## monoclinic zirconium oxide (P2_1/c), Ge–vacancy defect pair (GeZr–VO), charge +1, spin 1/2, on the O site with 3 Zr at a mean 2.09 Å, about C1 symmetry, nucleus: Zr with 7 O at 2.06 to 2.28 Å, 3.72 Å from the atom with the most spin
PBEsol on HSE06 geometries results
remark: this charge is never the stable one
e²qQ/h (⁹¹Zr): -20.5 MHz
spin density integrated over the atom's Voronoi cell: 0.006 electrons

## ordered Hf0.5Zr0.5O2 (Pc), Ti–H defect pair (Ti_Hf–H_i), polar orthorhombic phase, Hf and Zr in alternate (001) planes, charge -3, spin 1, about C1 symmetry, nucleus: Zr with 7 O at 2.07 to 2.34 Å, 3.4 Å from the atom with the most spin
HSE06 hybrid DFT results
remark: not checked against measurements
e²qQ/h (⁹¹Zr): 21.0 MHz
quadrupole asymmetry parameter: 0.85